Calculated properties

the transition state of the gas-phase oxidative addition Ir(MeCp) + CH4 → IrH(MeCp)(CH3), triplet path, step 2 of 2; ωB97X-D3(BJ); r(C–H) of the scissile bond 1.46 Å; Mayer bond index of the C-H bond that the reaction cleaves 0.39; distance between the Ir and C atoms that become bonded in the reaction 2.15 Å; Mayer bond order of the new Ir–C bond made by the reaction 0.65; distance between the Ir and H atoms that become bonded in the reaction 1.62 Å; Mayer bond order of the new Ir–H bond made by the reaction 0.61